When the 193Ir Mössbauer spectrum of Zr2IrPd (space group P21/m) is calculated with DFT (r2SCAN), the quadrupole splitting (Ir) is 3.69 mm/s, the field gradient Vzz (Ir) is 23.7 ×10²¹ V/m² and the field gradient's asymmetry (Ir) is 0.28. When the Mössbauer hyperfine parameters of 193Ir in InIrCu2 (space group P4/mmm) is calculated with DFT (r2SCAN), the quadrupole splitting (Ir) is -1.84 mm/s, the field gradient Vzz (Ir) is -11.9 ×10²¹ V/m² and the field gradient's asymmetry (Ir) is 0.00. When the Mössbauer hyperfine parameters of 193Ir in Ir2V5Ta (space group P-4m2) is calculated with DFT (r2SCAN), the quadrupole splitting (Ir) is -0.53 mm/s, the field gradient Vzz (Ir) is -3.41 ×10²¹ V/m² and the field gradient's asymmetry (Ir) is 0.10. When the Mössbauer hyperfine parameters of 193Ir in PtIrCaGe2 (space group P4/nmm) is calculated with DFT (r2SCAN), the quadrupole splitting (Ir) is 1.86 mm/s, the field gradient Vzz (Ir) is 12.1 ×10²¹ V/m² and the field gradient's asymmetry (Ir) is 0.00. When the Mössbauer hyperfine parameters of 193Ir in In6Ir4La (space group I-42m) is calculated with DFT (r2SCAN), the quadrupole splitting (Ir) is 3.12 mm/s, the field gradient Vzz (Ir) is 20.1 ×10²¹ V/m² and the field gradient's asymmetry (Ir) is 0.18. When the Mössbauer hyperfine parameters of 197Au in Sc6AuSe3S2 (space group C2/m) is calculated with DFT (r2SCAN), the quadrupole splitting (Au) is 0.43 mm/s, the field gradient Vzz (Au) is 3.89 ×10²¹ V/m² and the field gradient's asymmetry (Au) is 0.45. We ran DFT (r2SCAN) on the Mössbauer hyperfine parameters of 197Au in AuAg2F (space group P4/mmm) and found that its quadrupole splitting (Au) is 0.71 mm/s, its field gradient Vzz (Au) is 6.68 ×10²¹ V/m² and its field gradient's asymmetry (Au) is 0.00. We ran r2SCAN+rVV10 on the Mössbauer hyperfine parameters of 197Au in AuCsI6 (space group P-1) and found that its quadrupole splitting (Au) is 1.42 mm/s, its field gradient Vzz (Au) is 12.6 ×10²¹ V/m² and its field gradient's asymmetry (Au) is 0.60. When the Mössbauer hyperfine parameters of 193Ir in IrSc6Se2 (space group P-62m) is calculated with DFT (r2SCAN), the quadrupole splitting (Ir) is 4.68 mm/s, the field gradient Vzz (Ir) is 30.4 ×10²¹ V/m² and the field gradient's asymmetry (Ir) is 0.00. We ran DFT (r2SCAN) on the 197Au Mössbauer spectrum of Hf2Pd3Au (space group P4mm) and found that its quadrupole splitting (Au) is -2.16 mm/s, its field gradient Vzz (Au) is -20.3 ×10²¹ V/m² and its field gradient's asymmetry (Au) is 0.00. When the 193Ir Mössbauer spectrum of Hf2IrZn (space group P21/m) is calculated with DFT (r2SCAN), the quadrupole splitting (Ir) is 5.04 mm/s, the field gradient Vzz (Ir) is 32.3 ×10²¹ V/m² and the field gradient's asymmetry (Ir) is 0.29. When the Mössbauer hyperfine parameters of 193Ir in Sn2IrCa2 (space group C2/m) is calculated with DFT (r2SCAN), the quadrupole splitting (Ir) is 2.54 mm/s, the field gradient Vzz (Ir) is 16.1 ×10²¹ V/m² and the field gradient's asymmetry (Ir) is 0.37.